First-principles data

Calculations on a Hf atom (bonded to 5 O at 2.01 to 2.20 Å; 2.7 Å into the monoclinic HfO2(010) from the electrode's outer plane) in a stack of monoclinic HfO2(010) between W(110) electrodes with LAK ΔSCF on r²SCAN geometries (remark: atoms' shifts narrowly missed their lab check; one small model of the interface; a final state screened by an electron from the metal, up to 1 eV under the poorly screened one; the oxide's binding energies are probably too high) yield a difference of the Hf 4f binding energy from that of gaseous HfF4 (the solid's counted from the Fermi level, and the gas's from the vacuum level) of -9.00 eV.
With r²SCAN ΔSCF on HSE06 geometries, we obtain for the mean line of the regular Hf atoms inside the amorphous HfO2 in a stack of HfO<sub>2</sub>/GaAs(001) stack (Ga-terminated substrate) (remark: one small model of the interface) a difference of the Hf 4f binding energy from that of gaseous HfF4 (the solid's counted from the valence band maximum of GaAs, and the gas's from the vacuum level) of -9.12 eV.
With r²SCAN ΔSCF, we obtain for a Hf atom (bonded to 4 O at 2.02 to 2.34 Å and 1 Ti at 2.87 Å; 2.6 Å into the monoclinic HfO2(001) from the electrode's outer plane) in a stack of (001)-oriented monoclinic HfO<sub>2</sub> between two (111)-oriented TiN electrodes (remark: atoms' shifts narrowly missed their lab check; one small model of the interface; a final state screened by an electron from the metal, up to 1 eV under the poorly screened one; the oxide's binding energies are probably too high) a difference of the Hf 4f binding energy from that of gaseous HfF4 (the solid's counted from the Fermi level, and the gas's from the vacuum level) of -9.72 eV.
Calculations on a Hf atom (bonded to 6 O at 1.95 to 2.26 Å; 3.1 Å into the amorphous HfO2 from the electrode's outer plane) in a stack of amorphous HfO<sub>2</sub> layer between (001)-oriented Ti<sub>3</sub>AlC electrodes with LAK ΔSCF on r²SCAN geometries (remark: atoms' shifts narrowly missed their lab check; one small model of the interface; the stack's own moments are left out; a final state screened by an electron from the metal, up to 1 eV under the poorly screened one; the oxide's binding energies are probably too high) yield a difference of the Hf 4f binding energy from that of gaseous HfF4 (the solid's counted from the Fermi level, and the gas's from the vacuum level) of -8.02 eV.